Calculations on RbK3Cd2Pb2 in Pm, #6 with r2SCAN with spin–orbit coupling yield a hole-band spin splitting of 14 meV and an energy separation of the spin-split conduction bands of 9 meV.
Calculations on Cs3AuGe4 in Pmmn, #59 with r2SCAN with spin–orbit coupling yield a hole-band spin splitting of 0.00 meV, a valence-band spin-splitting constant of 0.00 eV Å, an energy separation of the spin-split conduction bands of 0.00 meV and a conduction-band spin-splitting constant α of 0.00 eV Å.
With r2SCAN with spin–orbit coupling, we obtain for La9In5S21 in R3, #146 a hole-band spin splitting of 7 meV, a valence-band spin-splitting constant of 0.13 eV Å and an energy separation of the spin-split conduction bands of 3 meV.
Calculations on Cs2Ti2S9 in R3 with r2SCAN with spin–orbit coupling yield a hole-band spin splitting of 3 meV and an energy separation of the spin-split conduction bands of 0.00 meV.
Calculations on Cs2BeTiS4 in Fddd, #70 with r2SCAN with spin–orbit coupling yield a hole-band spin splitting of 0.00 meV, a valence-band spin-splitting constant of 0.00 eV Å, an energy separation of the spin-split conduction bands of 0.00 meV and a conduction-band spin-splitting constant α of 0.00 eV Å.
Calculations on Sr3Ta4O12F2 in R-3m, #166 with r2SCAN with spin–orbit coupling yield a hole-band spin splitting of 0.00 meV, a valence-band spin-splitting constant of 0.00 eV Å, an energy separation of the spin-split conduction bands of 0.00 meV and a conduction-band spin-splitting constant α of 0.00 eV Å.
Calculations on AgTa3O8 in Ibam with r2SCAN with spin–orbit coupling yield a hole-band spin splitting of 0.00 meV, a valence-band spin-splitting constant of 0.00 eV Å, an energy separation of the spin-split conduction bands of 0.00 meV and a conduction-band spin-splitting constant α of 0.00 eV Å.
Calculations on Sr3CoInO6 in R-3c, #167 with r2SCAN with spin–orbit coupling yield a hole-band spin splitting of 0.00 meV, a valence-band spin-splitting constant of 0.00 eV Å, an energy separation of the spin-split conduction bands of 0.00 meV and a conduction-band spin-splitting constant α of 0.00 eV Å.
With r2SCAN with spin–orbit coupling, we obtain for Sn2Si2O7 in P-1, #2 a hole-band spin splitting of 0.00 meV, a valence-band spin-splitting constant of 0.00 eV Å, an energy separation of the spin-split conduction bands of 0.00 meV and a conduction-band spin-splitting constant α of 0.00 eV Å.
Calculations on Rb2PbCl6 in Fm-3m, #225 with r2SCAN with spin–orbit coupling yield a hole-band spin splitting of 0.00 meV, a valence-band spin-splitting constant of 0.00 eV Å, an energy separation of the spin-split conduction bands of 0.00 meV and a conduction-band spin-splitting constant α of 0.00 eV Å.
With r2SCAN with spin–orbit coupling, we obtain for CaZrGe2O7 in C2, #5 a hole-band spin splitting of 0.00 meV and an energy separation of the spin-split conduction bands of 0.00 meV.
With r2SCAN with spin–orbit coupling, we obtain for C16H21AlClN in P-1 a hole-band spin splitting of 0.00 meV, a valence-band spin-splitting constant of 0.00 eV Å, an energy separation of the spin-split conduction bands of 0.00 meV and a conduction-band spin-splitting constant α of 0.00 eV Å.